{"compound": "OH-terminated amorphous SiO2 (4.1 OH nm⁻²)", "system": "reaction O-H* + Hf(NEtMe)4 → O-Hf(NEtMe)3* + HNEtMe (Hf(NEtMe)4 = tetrakis(ethylmethylamido)hafnium) at a full inhibitor layer of (dimethylamino)trimethylsilane (bound by SiMe3(NMe2) + H* → SiC3H9* + C2H7N; 2.8 per nm²), 1.45 nm² periodic slab model", "method": "r2SCAN+rVV10", "remark": "not checked against measurements; one patch of a glass that a learned potential made; the slab has a lower form", "reaction energy (from the separated reactants to the adsorbed products) [eV]": 0.69}
{"compound": "amorphous InGaZnO4 (cooled at 270 K/ps)", "system": "Zn atom (bonded to 4 O and 1 H; to 4 O without the defect; 1.84 Å from the defect) at an O vacancy holding one H (charge +1; as H on metal; the missing O was bonded to 1 In, 1 Ga and 2 Zn; nearest metals Ga at 1.9 Å, Zn at 2.0 Å, In at 2.1 Å, Zn at 2.6 Å and Ga at 3.5 Å)", "method": "r2SCAN", "remark": "not checked against measurements; a learned potential made the glass; without the cell's charged background, about 0.2 eV higher per unit of positive charge; with the core hole its sign may differ", "initial-state Zn 1s binding-energy shift (relative to its element's mean in the defect-free film) [eV]": 0.16, "initial-state Zn 1s binding-energy shift (relative to the same atom without the defect) [eV]": 0.27}